Computed values

| Formula | System | Method | Remark | Dissociation energy D_0 [eV] |
|---|---|---|---|---|
| gas-phase dissociation Al(NMe2)2⁺ → Al(NMe2) + NMe2⁺ (rearranged) | - | ωB97M-V//ωB97X-D3(BJ) | not checked against measurements | 1.41 |
| the gas-phase dissociation TaCl3(OiPr)2⁺ → TaCl2(OiPr)2⁺ + Cl | - | ωB97M-V//ωB97X-D3(BJ) | not checked against measurements | 0.54 |
| the gas-phase dissociation Sc(SMe)3⁺ (rearranged) → Sc(SMe)2 + SMe⁺ (rearranged) | - | ωB97M-V//ωB97X-D3(BJ) | not checked against measurements | 3.48 |
| the gas-phase dissociation Hf(NHtBu)(OMe)3⁺ → Hf(OMe)3⁺ + NHtBu | - | ωB97M-V//ωB97X-D3(BJ) | not checked against measurements | 2.79 |
| gas-phase dissociation BMe2(NiPr2)⁺ → BMe2 + NiPr2⁺ (rearranged) | - | ωB97M-V//ωB97X-D3(BJ) | not checked against measurements | 1.87 |
| gas-phase dissociation Co(EtCp)F⁻ → Co(EtCp) + F⁻ | - | ωB97M-V//ωB97X-D3(BJ) | not checked against measurements | 3.26 |
| gas-phase dissociation ScCl3(NMe3)⁺ (in loosely held pieces) → ScCl2(NMe3)⁺ + Cl | - | ωB97M-V//ωB97X-D3(BJ) | not checked against measurements | 2.07 |
| gas-phase dissociation MgCp2(OH2)⁺ → MgCp2⁺ + H2O | - | ωB97M-V//ωB97X-D3(BJ) | not checked against measurements | 0.97 |
| gas-phase dissociation Hf(EtCp)(NMe2)3⁺ → Hf(EtCp)(NMe2)2 + NMe2⁺ (rearranged) | - | ωB97M-V//ωB97X-D3(BJ) | not checked against measurements | 2.98 |
| the gas-phase dissociation NbPhCl4⁺ → NbPhCl3 + Cl⁺ | - | ωB97M-V//ωB97X-D3(BJ) | not checked against measurements | 7.30 |
| gas-phase dissociation WCl4(OiPr)2⁻ → WCl4(OiPr)⁻ + OiPr | - | ωB97M-V//ωB97X-D3(BJ) | not checked against measurements; far from the other functionals | 3.50 |
| gas-phase dissociation WCl5(thf)⁺ → WCl5 + THF⁺ | thf: tetrahydrofuran | ωB97M-V//ωB97X-D3(BJ) | not checked against measurements; far from the other functionals | 2.20 |
| gas-phase dissociation Ti(OMe)4(NHMe2)⁻ → Ti(OMe)4⁻ + HNMe2 | - | ωB97M-V//ωB97X-D3(BJ) | not checked against measurements | 0.62 |
| gas-phase dissociation PdF(acac)⁺ → Pd(acac)⁺ + F | acac: acetylacetonato | ωB97M-V//ωB97X-D3(BJ) | not checked against measurements | 2.38 |
| gas-phase dissociation As(OH)(OiPr)2⁻ (in loosely held pieces) → As(OiPr)2 + OH⁻ | - | ωB97M-V//ωB97X-D3(BJ) | not checked against measurements | 2.53 |
| the gas-phase dissociation TeMePh⁻ (in loosely held pieces) → TePh + CH3⁻ | - | ωB97M-V//ωB97X-D3(BJ) | not checked against measurements; the ion is at best metastable | 2.06 |
| gas-phase dissociation SbMe2(OiPr)⁺ → SbMe(OiPr)⁺ + CH3 | - | ωB97M-V//ωB97X-D3(BJ) | not checked against measurements | 1.55 |
| the gas-phase dissociation SnCl3(NiPr2)⁺ → SnCl3 + NiPr2⁺ (rearranged) | - | ωB97M-V//ωB97X-D3(BJ) | not checked against measurements; the ion is at best metastable | -0.82 |
| gas-phase dissociation NbF4(NHtBu)⁺ → NbF4 + NHtBu⁺ (rearranged) | - | ωB97M-V//ωB97X-D3(BJ) | not checked against measurements; the ion is at best metastable | -0.83 |
| gas-phase CO elimination from Cr(CO)$_4$(PH$_3$)⁻ yielding Cr(CO)$_3$(PH$_3$)⁻ | - | ωB97M-V//ωB97X-D3(BJ) | not checked against measurements; the double hybrid and the other functionals disagree | 2.00 |
| gas-phase dissociation SeMe(NiPr2)⁺ → SeMe + NiPr2⁺ (rearranged) | - | ωB97M-V//ωB97X-D3(BJ) | not checked against measurements; the ion is at best metastable | -0.49 |
| the gas-phase dissociation Te(NMe2)⁺ → Te + NMe2⁺ (rearranged) | - | ωB97M-V//ωB97X-D3(BJ) | not checked against measurements; spin-contaminated | 0.07 |
| the gas-phase dissociation Pt(OH)(Me-amd)⁻ (rearranged) → Pt(Me-amd) + OH⁻ | Me-amd: N,N'-dimethylacetamidinato | ωB97M-V//ωB97X-D3(BJ) | not checked against measurements | 4.13 |
| gas-phase dissociation Mg(EtCp)(NH2)⁺ → Mg(EtCp) + NH2⁺ | - | ωB97M-V//ωB97X-D3(BJ) | not checked against measurements | 6.77 |